First-principles data

Task: estimate the r2SCAN+rVV10 result for CsKBaCdBi₂ (Pmc2₁).
Answer: states at Fermi level with spin-orbit coupling 0.012 per eV per atom